r2SCAN+rVV10 run on initially adsorbate-free (10-10) face of β-Si3N4 following replacement of nitrogen by oxygen (2 N out and 3 O in per event, 6.0 events/nm²), 1.32 nm² surface cell (remark: the slab may be too thin) finished: number of broken back bonds in the cell = 0.0
r²SCAN run on Mg-doped wurtzite ZnO with Mg on 50% of cation sites, (0001) film, +2% epitaxial strain, one Zn24Mg24O48 SQS supercell (remark: the same calculation in r2SCAN+rVV10 missed its lab check) finished: optical permittivity perpendicular to c = 3.40, optical permittivity along c = 3.46
transition-state theory on HSE06-D3(BJ)//r2SCAN+rVV10 run on amorphous SiO2 surface with an OH density of 4.1 nm⁻², reaction O-H* + Hf(MeCp)2Me(OMe) → O-Hf(MeCp)2(OMe)* + CH4 (Hf(MeCp)2Me(OMe) = methoxo(methyl)bis(methylcyclopentadienyl)hafnium) at a full inhibitor layer of acetic acid (bound by AcOH + OH* → C2H3O2* + H2O; 3.4 per nm²), 1.45 nm² slab cell, gas phase at 10 Pa (remark: not checked against measurements; one patch of a glass that a learned potential made; the slab has a lower form; with estimated vibrations) finished: Arrhenius activation energy of the reaction from the adsorbed state (250 °C) = 1.84 eV, log10 of the rate constant of the reaction from the adsorbed state in s⁻¹ (250 °C) = -6.2, log10 of the reaction probability per collision (250 °C) = -17.3
ωB97X-D3(BJ) run on reactant complex (RC) of HfI4(g) + Si(OH)(CH3)(OSiH3)2(g) → Hf(OSi(CH3)(OSiH3)2)I3(g) + HI(g), singlet; second reactant: a molecular model of a silanol beside a methyl; surface modeled: a low-k organosilicate finished: entropy at 298 K and 1 bar relative to the separated reactants = -186.3 J/(mol K), total Hirshfeld charge on the first reactant's atoms = -0.10 e
HSE06 ΔSCF on r2SCAN+rVV10 geometries run on F-terminated amorphous Al2O3 (7.2 F nm⁻²), F atom (bonded to C, and to Al of the surface) of intact adsorbed CHF3, adsorbate coverage of 0.90 per nm² (remark: its lab check passed, but had no case like this; one small patch, and a learned potential made the glass; the surface is metastable, as it has a lower form) finished: core-level F 1s binding energy (from the vacuum level of the adsorbate-free surface, calibrated to one measured line) = 694.92 eV
PBE0-D3(BJ)//ωB97X-D3(BJ) run on gas-phase dissociative electron attachment e⁻ + guan → (CH3)2CHNC(N(CH3)2)NC(CH3)2⁻ + H, parent molecule: the neutral radical of the N,N'-diisopropyl-2-dimethylamidoguanidinato ligand (remark: not checked against measurements) finished: thermochemical threshold energy at 0 K = 1.37 eV
GGA-PBEsol run on cluster of 3 Pt atoms on the bare monoclinic HfO2(-111) surface, lowest-energy geometry found, no chemical reaction with the support (remark: the same calculation in r2SCAN+rVV10 missed its lab check; rests on an intact structure that is metastable against reacting with the surface) finished: binding energy per atom against isolated adatoms (positive if bound) = 1.10 eV, energy to detach one atom as an isolated adatom = 2.15 eV
r2SCAN ΔSCF on r2SCAN+rVV10 geometries run on adsorbate-free Ru (0001) facet, N atom (bonded to 3 H, and to Ru of the surface) of intact adsorbed NH3, adsorbate coverage of 0.99 per nm² finished: core-level N 1s binding energy (from the Fermi level, calibrated to one measured line) = 399.93 eV
r2SCAN+rVV10//rev-vdW-DF2 run on O2* → 2 O* on Cp-precovered Rh(111) (1.3 Cp/nm²), surface cell area 1.57 nm² (remark: the same calculation in rev-vdW-DF2 missed its lab check on clean surfaces' barriers; the slab's lower magnetic state isn't used; the clean surface's value is doubtful; the clean surface's cell may differ in width) finished: energy of the transition state less that on the clean surface, both relative to the gas = -0.16 eV
PBE0-D3(BJ)//ωB97X-D3(BJ) run on removal of CO from gaseous RhBr(CO)2 to leave RhBr(CO) (remark: not checked against measurements) finished: bond dissociation energy at 0 K = 1.96 eV
LAK + Boltzmann transport with a constant relaxation time run on theta-Ni2Si [P63/mmc], r2SCAN structure (remark: the same calculation in r2SCAN missed its lab check on Hall coefficients for a constant mean free path; the lattice has imaginary phonons at 295 K in one or more functionals) finished: ordinary weak-field Hall coefficient at 295 K (negative if electron-like) (field along a) = 0.378 ×10⁻¹⁰ m³/C, ordinary weak-field Hall coefficient at 295 K (negative if electron-like) (field along c) = 2.03 ×10⁻¹⁰ m³/C, ordinary weak-field Hall coefficient at 295 K (negative if electron-like) (averaged over directions) = 0.928 ×10⁻¹⁰ m³/C
detailed balance with unit sticking on optB88-vdW//rev-vdW-DF2 run on SiF2* on Ir(211) (remark: the same calculation in rev-vdW-DF2 missed its lab check on binding energies) finished: log10 of the desorption rate constant in s⁻¹ (200 °C) = -17.5, log10 of the desorption rate constant in s⁻¹ (300 °C) = -11.6, log10 of the desorption rate constant in s⁻¹ (400 °C) = -7.4
r2SCAN-D4/SMD//B3LYP-D4 with no outer waters run on complexation reaction [In(H2O)6]³⁺ + C6H4O2²⁻ = [In(C6H4O2)(H2O)4]⁺ + 2 H2O in water, ligand, in any protonation state: catecholate (remark: the same calculation in ωB97M-V/SMD missed its lab check; the method's mean absolute error on like measurements is 8.8 log units) finished: log10 of the binding constant at 25 °C = 38.2
ωB97X-D3(BJ) run on gaseous Zr(MeCp)Me⁺, doublet, cation of: methyl(methylcyclopentadienyl)zirconium finished: Hirshfeld charge on the Zr atom = 0.84 e, Hirshfeld charge on the methylcyclopentadienyl ligand = 0.25 e, Hirshfeld charge on the methyl ligand = -0.08 e, Hirshfeld spin population on the Zr atom = 0.88, Hirshfeld spin population on the methylcyclopentadienyl ligand = 0.11, Hirshfeld spin population on the methyl ligand = 0.02
r²SCAN run on beryllium-doped GaAs (F-43m) with a dopant concentration of 6.9×10²⁰ atoms/cm³ (3.12% of the gallium replaced), periodically doped with neutral impurities, r2SCAN cell parameters from before doping, excluding SOC (remark: not checked against measurements) finished: dopant scattering potential for holes (rms matrix element times cell volume, between states 0.55 Å⁻¹ apart and 0.27 eV from the band edge) = 20 eV Å³
GGA-PBEsol run on B solute at the Σ19(116)[1-10] symmetric tilt GB in bcc Mo, GB solute coverage = 1.63 atoms nm⁻² (remark: the same calculation in r2SCAN missed its lab check) finished: segregation energy from its most stable site in bulk Mo (negative if bound) (most stable site) = -3.40 eV
harmonic transition-state theory on r2SCAN+rVV10//rev-vdW-DF2 run on reaction Cu(Cp)* + O* → Cu* + cyclo[CH(O)CHCHCHCH]* on Cu(111) (remark: the same calculation in rev-vdW-DF2 missed its lab check on barriers; the saddle is only one stage's, and another may be higher; DFT didn't follow the whole path) finished: log10 of the forward rate constant in s⁻¹ (200 °C, per site at unit coverages) = -1.1, log10 of the forward rate constant in s⁻¹ (300 °C, per site at unit coverages) = 1.3, log10 of the forward rate constant in s⁻¹ (400 °C, per site at unit coverages) = 3.0, log10 of the backward rate constant in s⁻¹ (300 °C, per site at unit coverages) = 10.1
HSE06 ΔSCF on r2SCAN geometries run on Ge (germanium), O_i–S_Ge pair, at the measured lattice, charge 0, atom: O with 2 Ge at 1.77 to 1.81 Å, part of the defect (remark: such values missed their lab check; one k-point can split like atoms by about 0.3 eV) finished: core-level O 1s binding-energy shift (relative to interstitial O at charge 0) = 0.31 eV
rev-vdW-DF2 run on a vacancy of S beside a vacancy of S in the same plane in free-standing monolayer 1T-SnS2 (remark: the same atoms are lower as another defect; not checked against measurements) finished: formation energy when neutral (from α-S) = 2.65 eV, formation energy when neutral (Sn-rich) = 1.54 eV, formation energy when neutral (S-rich) = 2.65 eV
HSE06 on r2SCAN geometries run on In-Ga-Zn oxide (amorphous, 4:2:3 metal atomic ratio), O atom (bonded to 2 In and 1 Zn; 3.00 Å from the defect) at interstitial H (charge -1; as H on metal; nearest metals Zn at 1.7 Å, In at 2.0 Å, Zn at 2.4 Å, Ga at 3.2 Å and In at 3.2 Å) (remark: such values missed their lab check; a learned potential made the glass; usually not the lowest form at this charge) finished: quadrupole coupling C_Q of ¹⁷O = 5.72 MHz
ωB97X-D3(BJ) run on gaseous BMe2F, name: fluorodimethylborane finished: zero-point energy = 2.173 eV
HSE06 on r2SCAN geometries run on In-Ga-Zn oxide (amorphous, 2:2:1 metal atomic ratio), In atom (bonded to 5 O at 2.06 to 2.23 Å), defect-free, melt-quenched sample 3 (remark: such values missed their lab check, which had only other elements; a learned potential made the glass) finished: quadrupole coupling C_Q of ¹¹⁵In = 172 MHz
r2SCAN with a full core hole run on In-Ga-Zn oxide (amorphous, 3:1:2 metal atomic ratio), O atom (neighbours Ga at 1.85 Å (which has 4 O), In at 2.11 Å (5 O), In at 2.13 Å (6 O)), no defects, quench #4, broadening = 1 eV, energy calibrated to expt. ZnO peak (remark: such values missed their lab check; a learned potential made the glass) finished: onset of the O K-edge absorption (where the cross-section reaches 0.25 Mb) = 531.83 eV, centroid of the O K-edge absorption (over 528 to 548 eV) = 538.38 eV, peak energy of the O K-edge absorption (1st of 2 peaks) = 534.3 eV, peak energy of the O K-edge absorption (2nd of 2 peaks) = 537.3 eV
r2SCAN+rVV10 run on amorphous carbon-doped silicon oxide (SiCOH) with a methyl/Si molar ratio of two thirds (represented by Si27C18O45H54), one HCl molecule, guest in the most stable position of one cell, its centre 2.93 Å from the nearest atom of the empty glass, nearest guest–host pair H–O at 1.85 Å (remark: not checked against measurements; the glass is a bond-switching model) finished: solution energy (from the free gas, negative if bound) = -0.44 eV, zero-point correction to the solution energy = 0.05 eV
PBEsol on rescaled r2SCAN geometries run on ZnS (zinc sulfide) [F-43m, #216], brittle cleavage parallel to the (111) crystallographic plane, stepped cut, 7.63 Å × 7.63 Å cell with a cell angle of 60° (remark: not checked against measurements; may be of another magnetic state; may depend on the slab's thickness) finished: relaxed work of separation (both faces together, for the lowest structure found in r2SCAN) = 1.472 J/m²
r2SCAN+rVV10//rev-vdW-DF2 run on Ti(CH3NCH2)(N(CH3)2) adsorbed on Al-terminated Al3Ti(110) (remark: the same calculation in rev-vdW-DF2 missed its lab check; may include the slab's own magnetism; the program warned about an electronic state) finished: formation energy (against Ti(s), CH4(g), NH3(g) and H2(g)) = 1.82 eV
GGA-PBEsol run on AlN (aluminum nitride) [P6_3mc, #186], WZ, [10-10] compression, other σij = 0 finished: true compressive stress (at 12% compressive strain) = 29.6 GPa, true compressive stress (at 13% compressive strain) = 29.7 GPa, true compressive stress (at 14% compressive strain) = 29.6 GPa, true compressive stress (at 14.5% compressive strain) = 28.9 GPa, true compressive stress (at 15% compressive strain) = 28.1 GPa, true compressive stress (at 16% compressive strain) = 25.9 GPa
r²SCAN run on C15 LaAl2 (remark: not checked against measurements) finished: ballistic conductance per area (across the (001) plane) = 0.454 ×10¹⁵ S/m², ballistic conductance per area (across the (110) plane) = 0.448 ×10¹⁵ S/m², ballistic conductance per area (across the (111) plane) = 0.454 ×10¹⁵ S/m², ballistic conductance per area (mean over all planes) = 0.454 ×10¹⁵ S/m²
HSE run on oxygen vacancy near the a-HfO2/a-Al2O3 interface, a-Al2O3 side, 1.0 Å from interface 2, local coordination 2 Al + 1 Hf (remark: one site in one model; a metastable level; not converged with the cell's size; a lower structure may be missing; this method missed its lab check) finished: transition level above valence band of amorphous HfO2 (+2/+1) = 4.18 eV, transition level below conduction band of amorphous HfO2 (+2/+1) = 1.37 eV, transition level above valence band of amorphous Al2O3 (+2/+1) = 3.98 eV, transition level below conduction band of amorphous Al2O3 (+2/+1) = 1.46 eV
LAK on r2SCAN geometries run on In-Ga-Zn oxide (amorphous, 1:1:2 metal atomic ratio), O atom (bonded to 1 In, 1 Ga and 2 Zn; 2.96 Å from the defect) at an O vacancy holding one H (charge +1; as H on metal; the missing O was bonded to 1 Ga and 2 Zn; nearest metals Zn at 1.7 Å, Zn at 1.8 Å, Ga at 2.6 Å, Zn at 3.1 Å and Ga at 3.2 Å) (remark: such values missed their lab check; a learned potential made the glass) finished: quadrupole coupling C_Q of ¹⁷O = 2.97 MHz
ωB97M-V//ωB97X-D3(BJ) run on gas-phase dissociation AlMe2(iPr) → AlMe(iPr) + CH3 (remark: not checked against measurements) finished: bond dissociation energy at 0 K = 3.62 eV
PBE0-D3(BJ) run on gaseous Ni(iPr-fmd)2, iPr-fmd: N,N'-diisopropylformamidinato (remark: a ground state's spin is unsure) finished: energy of the triplet relative to the singlet = 1.0 kJ/mol